Computed values

| Crystal | Functional | Remark | Result | experiment |
|---|---|---|---|---|
| AlP(110) (F-43m) deposited on CsBr(110) (Pm-3m) | r²SCAN+rVV10 with HSE06 band edges | - | valence offset (film less substrate) 1.77 eV; conduction offset (film less substrate) -1.53 eV | - |
| P63/mmc Ti2AlN(0001) on F-43m InSb(111)A | r²SCAN+rVV10 | this method failed a lab check: work of separation | work of separation 3.05 J/m² | - |
| In(101) (I4/mmm)/ZnTe(110) (F-43m) Schottky contact | r²SCAN+rVV10 with HSE06 band edges | this method failed a lab check: a barrier's change between two metals on one substrate | electron barrier 1.21 eV; hole barrier 0.821 eV | In on ZnTe: Schottky barrier for holes 1 eV (film, 1e+18 carriers per cm³, p-type, N-doped, diode ideality factor near 2, capacitance-voltage) |
| Co(0001) on PbF2(110) (fluorite structure) | r²SCAN+rVV10 | this method failed a lab check: a work of adhesion's change between two substrates | work of separation 0.600 J/m²; work of adhesion (at most twice the metal's surface energy) 0.604 J/m²; contact angle 140 degrees | - |
| Mg(0001) (P6_3/mmc)/PtSn(10-10) (P6_3/mmc) | r²SCAN+rVV10 | - | work of separation 1.62 J/m²; shortest distance across 2.75 Å; contact potential -0.667 eV | - |
| ZnV2O6(001) (C2/m)/Al2O3(01-12) (R-3c) | r²SCAN+rVV10 | - | work of separation 1.43 J/m²; shortest distance across 1.82 Å; interface dipole -0.714 eV | - |
| bilayer with HfS3 on top of WSeTe | HSE06 with r²SCAN's spin-orbit shift | unreliable, as it has next to no gap | calculated lower sheet's gap 1.49 eV; calculated upper sheet's gap 1.94 eV | - |
| Au(001) on BaO(110) (rock salt structure) | r²SCAN+rVV10 with HSE06 band edges | - | electron barrier 1.61 eV | - |
| Pd2Si(10-10) (P-62m)/W(110) (Im-3m) | r²SCAN+rVV10 | - | work of separation 4.35 J/m²; shortest distance across 2.47 Å; contact potential -0.265 eV | - |
| InSb(110) (F-43m) deposited on FeSi(110) (P2_13) | r²SCAN+rVV10 with HSE06 band edges | - | valence offset (film less substrate) 0.272 eV; conduction offset (film less substrate) -1.09 eV | - |
| P-3m1 Sb2Te(0001) on P63/mmc WSe2(0001) | r²SCAN+rVV10 | this method failed a lab check: work of separation | work of separation 0.275 J/m² | - |
| Pbcn W2C(010) on F-43m BN(110) | r²SCAN+rVV10 | this method failed a lab check: work of separation | work of separation 2.60 J/m² | - |